First-principles data

gaseous GaF(OH)2⁺, doublet, cation of: fluorodihydroxogallium / ωB97X-D3(BJ) / d(Ga–F): 1.694 Å / smallest gallium–oxygen internuclear separation (central atom to ligand): 1.714 Å / maximum Ga–O distance (central atom to ligand): 2.039 Å / smallest angle subtended at gallium by its fluorine and oxygen neighbours: 99 deg / θ_max(F–Ga–O): 161 deg / O–Ga–O angle: 100 deg
gaseous GaFBr2, name: dibromofluorogallium / ωB97X-D3(BJ) / d(Ga–F): 1.741 Å / distance from central Ga to ligand Br: 2.241 Å / Br–Ga–Br angle: 124 deg / Br-Ga-F bond angle: 118 deg